First-principles data

| Crystal | Space group | Case | Functional | Result |
|---|---|---|---|---|
| Se2O5 | P21/c | neutral Se vacancy, site 4e at 0.0 0.2 0.13, Se-rich | r²SCAN+rVV10 | unrelaxed formation energy 10.50 eV; change of net moment 2 μB |
| Cr2N | P-31m, No. 162 | neutral vacant nitrogen site (Va_N), 2d (1/3, 2/3, z) with z = 0.5, N-rich chemical potentials | r²SCAN | unrelaxed formation energy 1.78 eV; change of net moment 1.3 μB |
| Hf2InC MAX phase | P63/mmc, No. 194 | neutral vacant carbon site (Va_C), under carbon-rich conditions | r²SCAN | unrelaxed formation energy 3.98 eV |
| ScFeSi | Pnma, No. 62 | neutral vacant scandium site (Va_Sc), under scandium-rich conditions | r²SCAN | unrelaxed formation energy 3.86 eV; change of net moment 1 μB |
| Ta4Co2C | Fd-3m | neutral C vacancy, C-rich | r²SCAN | unrelaxed formation energy 2.86 eV; change of net moment -0.3 μB |
| Zr6CuBi2 | P-62m | neutral Cu vacancy, Cu-rich | r²SCAN | unrelaxed formation energy 1.95 eV; change of net moment 0.0 μB |
| Ni2ZrSb | P63/mmc, No. 194 | neutral vacant nickel site (Va_Ni), under nickel-rich conditions | r²SCAN | unrelaxed formation energy 0.78 eV; change of net moment 0.0 μB |
| NaCuTe | P4/nmm, No. 129 | neutral vacant sodium site (Va_Na), under sodium-rich conditions | r²SCAN | unrelaxed formation energy 1.50 eV |
| MgMnGe | P4/nmm | neutral Mn vacancy, Mn-rich | r²SCAN | unrelaxed formation energy 1.49 eV; change of net moment 3.7 μB |
| lithium niobite (LiNbO2) | - | neutral vacant niobium site (Va_Nb), under niobium-rich conditions | r²SCAN | unrelaxed formation energy 5.69 eV; change of net moment 1 μB |
| Zr2InN | P63/mmc | neutral Zr vacancy, Zr-rich | r²SCAN | unrelaxed formation energy 3.37 eV; change of net moment 0.0 μB |
| Zn4TeSe2S | I-42m | neutral Te vacancy, Te-rich | r²SCAN | unrelaxed formation energy 4.32 eV; change of net moment 0.0 μB |